Calculated properties

inverse spinel Cd2SnO4 (space group Imma, No. 74) was studied in HISS (remark: doubtful: it includes the strain energy of another functional's geometry), where its energy relative to the Pbam phase equals 4.720 meV/atom.